Computed values

crystal  space group  case  method  remark  result  expt.
AuGa  Pnma  -  WC  -  DOS within ~0.2 eV of E_F 0.228 states/eV per atom  -
rhombohedral PdAu  R3̄m, no. 166  ε_biax = -0.5% in the (0001) plane  GGA-PBE  -  DOS within ~0.2 eV of E_F 0.623 states/eV per atom; average band velocity magnitude at E_F 5.345 10⁵ m/s  -
LiCu2Al2  P4/nmm  -  GGA-PBEsol  doubtful  DOS within ~0.2 eV of E_F 0.401 states/eV per atom  -
monoclinic Ti₂PtAl₅  P2, no. 3  -  GGA-PBE  -  DOS within ~0.2 eV of E_F 0.564 states/eV per atom  -
C40 tantalum digermanide  -  -  GGA-PBEsol  -  DOS within ~0.2 eV of E_F 0.381 states/eV per atom  -
orthorhombic WTiN  Pmn2₁, no. 31  -  LAK  -  DOS within ~0.2 eV of E_F 0.460 states/eV per atom  -
orthorhombic SnSi₃C₂Ge₂  Pmm2, no. 25  ε_biax = +0.8% in the (001) plane  r2SCAN meta-GGA  -  DOS within ~0.2 eV of E_F 0.252 states/eV per atom; mean in-plane normal stress in the tension-positive convention 0.928 GPa  -
NbMnGe  P-62m  -  vdW-DF-cx  -  DOS within ~0.2 eV of E_F 0.685 states/eV per atom; spin polarisation of the electronic states near the Fermi level 31.87 %; maximum site-projected spin moment 0.811 μ_B  -
tetragonal IrCu₂  I4/mmm, no. 139  -1.5% equibiaxial strain in (110), other strain components zero  GGA-PBEsol  -  DOS within ~0.2 eV of E_F 0.876 states/eV per atom; average band velocity magnitude at E_F 3.803 10⁵ m/s; strain energy E_s 10.81 meV/atom  -
cubic Cr₂CoGa  Fm3̄m, no. 225  -  optB88-vdW  -  DOS within ~0.2 eV of E_F 1.145 states/eV per atom; average band velocity magnitude at E_F 1.803 10⁵ m/s; spin polarisation of the electronic states near the Fermi level 60.48 %; maximum site-projected spin moment 2.244 μ_B  -
B2 ruthenium monoaluminide  -  -  GGA-PBE  -  DOS within ~0.2 eV of E_F 0.812 states/eV per atom; average band velocity magnitude at E_F 5.462 10⁵ m/s  -
Ti2CoCu  P4/mmm  -2% biaxial strain in the (100) plane  GGA-PBEsol  -  DOS within ~0.2 eV of E_F 1.336 states/eV per atom; maximum site-projected spin moment 0.000 μ_B  -
elemental silicon-II  -  -  GFN1-xTB (tight binding)  -  DOS within ~0.2 eV of E_F 0.533 states/eV per atom; average band velocity magnitude at E_F 8.090 10⁵ m/s; polycrystalline shear modulus in the Voigt-Reuss-Hill approximation 67.15 GPa; modulus of elasticity (Hill average) 169.7 GPa; energy relative to the diamond cubic phase 398.9 meV/atom; Poisson's ratio (Voigt–Reuss–Hill average) 0.264  Si (Fd-3m): shear modulus 66.6 GPa (isotropic aggregate from single-crystal elastic constants), Young's modulus 179 GPa, Poisson's ratio 0.279
MgCu₂ Laves phase  -  -  LAK  -  DOS within ~0.2 eV of E_F 0.410 states/eV per atom  -
CoNi3Si4  R3  +2% uniaxial strain along [0001]  r2SCAN meta-GGA  -  DOS within ~0.2 eV of E_F 0.247 states/eV per atom; strain energy E_s 3.168 meV/atom; uniaxial tensile stress (negative in compression) 4.588 GPa  -
orthorhombic WCrGe₂Si₂  Amm2, no. 38  -  r²SCAN+SOC  doubtful  DOS within ~0.2 eV of E_F 0.098 states/eV per atom  -
Hf4CN3  C2/m  +3% biaxial strain in the (001) plane, other dimensions held  GGA-PBE  -  DOS within ~0.2 eV of E_F 0.286 states/eV per atom; mean in-plane normal stress in the tension-positive convention 16.32 GPa  -
trigonal RuCoNiSi₆  P3m1, no. 156  +1.5% equibiaxial strain in (0001), other strain components zero  r2SCAN meta-GGA  -  DOS within ~0.2 eV of E_F 0.363 states/eV per atom  -
hexagonal RuMoCN  P6̄m2, no. 187  at 2 GPa  GGA-PBEsol  -  DOS within ~0.2 eV of E_F 0.678 states/eV per atom  -
monoclinic ZrNb₇  P2/m, no. 10  -  optB88-vdW  -  DOS within ~0.2 eV of E_F 1.567 states/eV per atom  -
tetragonal titanium(II) hydride  -  +1.6% equibiaxial strain in (001), other strain components zero  vdW-DF2  -  DOS within ~0.2 eV of E_F 0.536 states/eV per atom; average band velocity magnitude at E_F 1.995 10⁵ m/s; strain energy E_s 2.973 meV/atom; mean in-plane normal stress in the tension-positive convention 4.090 GPa  -
TiNiCuCd  P4mm  -  PW91  -  DOS within ~0.2 eV of E_F 0.473 states/eV per atom; average band velocity magnitude at E_F 4.168 10⁵ m/s  -
orthorhombic HfTiN₂  Pmmn, no. 59  -  GGA-PBE  -  DOS within ~0.2 eV of E_F 0.318 states/eV per atom; polycrystalline shear modulus in the Voigt-Reuss-Hill approximation 144.6 GPa; modulus of elasticity (Hill average) 365.5 GPa; Poisson's ratio (Voigt–Reuss–Hill average) 0.264; polycrystalline longitudinal elastic wave velocity v_l 6.765 km/s; S-wave velocity of the polycrystalline material 3.833 km/s  -
eta2-AlCu  -  -  GGA-PBEsol  -  DOS within ~0.2 eV of E_F 0.215 states/eV per atom  -
orthorhombic MnPtPdNi  Pmmm, no. 47  [001]–[100] shear strain: +1.8%  DFT-LDA  -  DOS within ~0.2 eV of E_F 1.096 states/eV per atom; average band velocity magnitude at E_F 2.820 10⁵ m/s; spin polarisation of the electronic states near the Fermi level 18.86 %; maximum site-projected spin moment 3.294 μ_B  -
monoclinic TiW  P2₁/m, no. 11  +1.5% equibiaxial strain in (001), other strain components zero  r2SCAN meta-GGA  -  DOS within ~0.2 eV of E_F 1.104 states/eV per atom; average band velocity magnitude at E_F 3.401 10⁵ m/s; strain energy E_s 9.661 meV/atom; mean in-plane normal stress in the tension-positive convention 6.258 GPa  -
Zr5Al2C3  R-3m  +3% uniaxial strain along [11-20], other dimensions held  r2SCAN meta-GGA  -  DOS within ~0.2 eV of E_F 0.276 states/eV per atom; strain energy E_s 13.48 meV/atom; uniaxial tensile stress (negative in compression) 8.384 GPa  -
CoCuAl2  P4/mmm  +0.75% uniaxial strain along [100]  AM05  -  DOS within ~0.2 eV of E_F 0.494 states/eV per atom; average band velocity magnitude at E_F 4.628 10⁵ m/s; spin polarisation of the electronic states near the Fermi level 1.17 %; maximum site-projected spin moment 0.276 μ_B  -
PtRu3Ge2Si2  Amm2  -  r²SCAN+rVV10  -  DOS within ~0.2 eV of E_F 0.367 states/eV per atom  -
rhombohedral Nb₅C₂N₃  R3̄m, no. 166  at 8 GPa  vdW-DF-cx  -  DOS within ~0.2 eV of E_F 0.424 states/eV per atom  -
calcite-type VBO3  R-3c  spins ferromagnetic  optB86b-vdW  -  DOS within ~0.2 eV of E_F 0.446 states/eV per atom; spin polarisation of the electronic states near the Fermi level 100 %; maximum site-projected spin moment 1.917 μ_B  -
alpha-SnO  P4/nmm  -2.4% biaxial strain in the (001) plane  r²SCAN+rVV10  -  DOS within ~0.2 eV of E_F 0.056 states/eV per atom  -